formula & symmetry & case & theory & remark & result \\
\hline
BaZn2Si2O7 & Cmcm & - & AM05 & - & calculated largest spacing between adjacent energy levels near the Fermi level 3.468 eV; calculated highest occupied to lowest unoccupied eigenvalue gap 3.468 eV \\
Be$_{2}$Zn$_{3}$SSe$_{4}$ & I$\bar{4}$m2 & phosphorus-on-sulfur substitution, 1 in 5 & DFT (PBEsol) & - & total magnetic moment per cell 0.952 Bohr magnetons; highest spin magnetic moment among all atomic sites 0.220 Bohr magnetons \\
ZnIr2Pd5 & Imma & - & PET-MAD-S 1.6 (machine-learned potential) & - & polycrystalline shear modulus in the Voigt-Reuss-Hill approximation 67.23 GPa; aggregate Young's modulus Y (VRH) 180.7 GPa; largest normal-mode wavenumber at the simulation cell's Brillouin-zone center 220.9 1/cm; Poisson's ratio (Voigt–Reuss–Hill average) 0.344; longitudinal sound speed in the polycrystalline material 4.471 km/s; aggregate shear-wave velocity V$_{S}$ 2.181 km/s \\
SrMg$_{6}$Ga$_{2}$ intermetallic & P4/mmm & neutral strontium vacancy defect, 36-atom cell, from the pure elements & rev-vdW-DF2 & doubtful: it includes the strain energy of another functional's geometry & defect formation energy 3.04 eV \\
CdBiO$_{3}$ (cadmium bismuth oxide) & R3 & - & revTPSS & - & calculated band-gap energy 1.00 eV \\
SrInN (strontium indium nitride) & P4/nmm & (1 0 0) surface plane, 7.7 Å film & vdW-DF2 & doubtful: it includes the strain energy of another functional's geometry & surface formation energy 0.69 J/m² \\
TiNb2Si6 & C222 & In substituting for Si (next to 4 Nb, 9 Si and 1 Ti), 1 in 24 & r2SCAN+D3(BJ)-ATM & doubtful: it includes the strain energy of another functional's geometry & substitution energy E$_{sub}$ 1.82 eV \\
ordered Ta$_{0.6}$Nb$_{0.4}$C & Immm & (0 1 0) surface plane, 6.7 Å film & r2SCAN meta-GGA & - & surface formation energy 1.63 J/m² \\
Sc$_{5}$AuCu$_{4}$ intermetallic & P4/mmm & (1 0 1) surface plane, 12.7 Å film & PET-OMAD-S (machine-learned potential) & - & surface formation energy 1.62 J/m² \\
BaCoNiP2 & - & (100) film, about 8 Å thick, with Sr for the outermost Ba & rev-vdW-DF2 & - & WF 4.11 eV \\
MnNbO$_{4}$ (manganese niobium oxide) & I$\bar{4}$m2 & (1 0 0) surface plane, 7.8 Å film & AM05 & - & net magnetization 0.67 μB per atom \\
Mg$_{3}$BN$_{3}$ & P6$_{3}$/mmc & germanium-on-nitrogen substitution (4-fold site), 1 in 18 & M08-HX & doubtful & calculated largest spacing between adjacent energy levels near the Fermi level 2.809 eV; calculated highest occupied to lowest unoccupied eigenvalue gap 2.809 eV \\
InBiS$_{2}$ (indium bismuth sulfide) & C2/m & (0 1 0) surface plane, 7.4 Å film & r2SCAN meta-GGA & - & ionization energy 4.69 eV \\
ScZr4Se8 & R-3m & neutral Zr-on-Se antisite (4-fold site), 26-atom cell, from the pure elements & r2SCAN meta-GGA & - & defect formation energy 3.87 eV \\
BaWN3 & C2/m & (010) surface, 5.8 Å film & HSE06 hybrid DFT & - & calculated smallest direct gap 1.633 eV \\
Hf3Cu4Si2 & P-62m & - & r2SCAN meta-GGA & - & heat of formation -0.53 eV per atom \\